Computed values

compound & space group & method & result \\
\hline
V2FeIr9 & No. 123 & DFT (r2SCAN) & sizes of spin moments (with spin-orbit coupling, Fe) 3.33 μB \\
La3MgAg4 & No. 123 & DFT (r2SCAN) & absorption of a small sphere in water (400 to 700 nm) 27 μm²/μm³; absorption of a small sphere in water (700 to 1350 nm) 5.8 μm²/μm³ \\
La8Cu2Al & No. 12 & DFT (r2SCAN) & absorption of a small sphere in water (400 to 700 nm) 17 μm²/μm³; absorption of a small sphere in water (700 to 1350 nm) 3.7 μm²/μm³ \\
FeSc4Cl5 & No. 134 & DFT (r2SCAN) & formation energy -1.7 eV per atom \\